orthorhombic C₆H₇O₂P (Pna2₁) by r²SCAN+rVV10 => energy of formation -0.39 eV/atom
rhombohedral CrCs₂Te₃O₁₂ (R-3m) by r²SCAN => electrons per atom (filled shells, Cs 5p) 6.0, band centre from the valence band top (filled shells, Cs 5p) -6.42 eV, electrons per atom (filled shells, Cr 3d) 3.9, band centre from the valence band top (filled shells, Cr 3d) -3.04 eV, electrons per atom (filled shells, Te 5s) 0.7, band centre from the valence band top (filled shells, Te 5s) -10.72 eV
La3Ge7 (Cmmm) by r²SCAN => permittivity at 633 nm (ε1) -5.8, permittivity at 633 nm (ε2) 18
triclinic Hf₁₃S₂₄ (P-1) by r²SCAN => nearest neighbours (Hf–S) 2.50 Å
monoclinic Ag₂BaGeSe₂S₂ (C2) by r²SCAN+rVV10 => field gradient Vzz (Ba) -3.19 ×10²¹ V/m², field gradient's asymmetry (Ba) 0.43, quadrupole coupling size (Ba) 18.2 MHz, highest NQR line (Ba) 9.39 MHz, field gradient Vzz (Ge) -2.11 ×10²¹ V/m², field gradient's asymmetry (Ge) 0.09
SrRuF6 (R-3m) by r²SCAN => largest spin moment within a sphere 1.18 μB
KYMo2O8 (P-3m1) by r²SCAN => theoretical least direct gap 4.51 eV
Mg5Sn6 (C2/m) by r²SCAN => reflectance (450 nm) 71 %, reflectance (550 nm) 66 %, reflectance (633 nm) 67 %, reflectance (650 nm) 67 %
trigonal Er₂H₂I₃Cl (P3m1) by r²SCAN+rVV10 shifted to the HSE06 gap => refractive index at long wavelengths 2.25, electronic permittivity 5.06, refractive index at 589 nm 2.34, birefringence at long wavelengths 0.048, birefringence at 589 nm 0.062, Abbe number 19
tetragonal Cu₂YbCa₂O₄Br₂ (I4/mmm) by r²SCAN+U+rVV10 => net moment 0.00 μB/atom
tetragonal Ga₂IrHf₂ (P4/mnc) by r²SCAN => volume 17.1 Å³/atom
CaCu5In7 (Imm2) by r²SCAN => energy of formation -0.12 eV/atom